## α-cristobalite SiO2(101) with 4.9 single silanols per nm², band of the antisymmetric Ru-C stretch of CH bonded to two C and Ru (one mode per cell) at the reacting site after the step O-H* + Ru(EtCp)(dmpd) → O-Ru(EtCp)* + Hdmpd (dmpd = 2,4-dimethylpentadienyl), 1.6 nm² cell
r2SCAN+rVV10 results
remark: such values missed their lab check in r2SCAN+rVV10; the product may have lower forms
harmonic frequency ω: 489 cm-1
harmonic vibrational frequency upon H-to-D isotopic substitution: 459 cm-1

## non-crystalline Ga-Zn oxide of metal composition Ga:Zn = 2:1, O atom (neighbours Zn at 1.86 Å (which has 3 O), Ga at 1.90 Å (4 O), Ga at 1.90 Å (4 O); 3.92 Å from the defect) at an O vacancy (charge +2; the missing O was bonded to 2 Ga and 1 Zn; nearest metals Ga at 2.0 Å, Ga at 2.3 Å, Zn at 2.5 Å, Ga at 3.1 Å and Ga at 3.4 Å), 1 eV broadening, energy scale calibrated to ZnO's measured peak
LAK with a full core hole on r2SCAN geometries results
remark: not checked against measurements; a learned potential made the glass; includes a lasting rearrangement of the glass
cross-section at the top of the only O K-edge NEXAFS peak: 1.25 Mb

## F loss from SiF4* to give SiF3* and F* on the Si-terminated (110) facet of Mo3Si already carrying 14.8 Si adatoms per nm², 1.35 nm² cell
rev-vdW-DF2 results
remark: this method missed its lab check on clean surfaces' barriers; the layer has a lower arrangement that the search missed
activation energy (E_a) relative to the adsorbed reactant state: 1.08 eV
E_TS relative to the gas-phase reactant: 0.83 eV
transition-state energy relative to that on the clean surface, both referenced to the gas phase: 0.39 eV

## gaseous SiCl(NCO), name: chloro(isocyanato)silicon
binary-encounter-Bethe (BEB) theory on Hartree-Fock orbitals with an ωB97M-V threshold results
remark: this method missed its lab check
peak total electron-impact ionisation cross-section: 9.86 Å²